When ZnSe (110) [F$\bar{4}$3m] covered by GaP (110) [F$\bar{4}$3m] is calculated with r2SCAN+rVV10 (remark: this method missed its lab check), the conduction offset (film less substrate) is 0.29 eV. We ran r2SCAN+rVV10 on F-43m GaSb(100) on F-43m CdSe(100), fit 3 (remark: this method missed its lab check) and found that its conduction offset (film less substrate) is 0.47 eV. We ran HSE06 on CuInS$_2$ (110) [I$\bar{4}$2d] covered by CuAlSe$_2$ (110) [I$\bar{4}$2d], lattice match 2 (remark: this method missed its lab check) and found that its conduction offset (film less substrate) is 1.17 eV. We ran r2SCAN+rVV10 on F-43m AlSb(110) on I-42d CuInTe2(110) (remark: this method missed its lab check) and found that its conduction offset (film less substrate) is 0.74 eV. We ran r2SCAN+rVV10 with HSE06 band edges on GaSb (110) [F$\bar{4}$3m] covered by CuInTe$_2$ (110) [I$\bar{4}$2d] (remark: this method missed its lab check) and found that its conduction offset (film less substrate) is -0.17 eV. In the lab, the interface of ZnTe with CdSe shows a conduction band offset of 1.35 eV (ZnTe's edge is the higher, film). We ran r2SCAN+rVV10 on CdSe (110) [F$\bar{4}$3m] covered by ZnTe (110) [F$\bar{4}$3m] (remark: this method missed its lab check) and found that its conduction offset (film less substrate) is 1.51 eV. We ran HSE06 on AlAs (110) [F$\bar{4}$3m] covered by InP (110) [F$\bar{4}$3m] (remark: this method missed its lab check) and found that its conduction offset (film less substrate) is -0.41 eV. We ran HSE06 on ZnTe (100) [F$\bar{4}$3m] covered by InAs (100) [F$\bar{4}$3m], lattice match 2 (remark: this method missed its lab check) and found that its conduction offset (film less substrate) is -1.93 eV.